DFT-HSE06 gives NaPt3B [P6/mmm] an electronic DOS in a window of about ±0.2 eV centered on the Fermi energy of 0.238 states/eV per atom.
HSE06+D3 predicts that TiSe2I2 [C2/m] has a volume of 30.6 A^3/atom.